{"compound": "Ti-Ru-Os-Al compound TiRu2OsAl2", "space_group": "No. 65", "method": "DFT-r2SCAN", "ΔHf [eV per atom]": -0.7}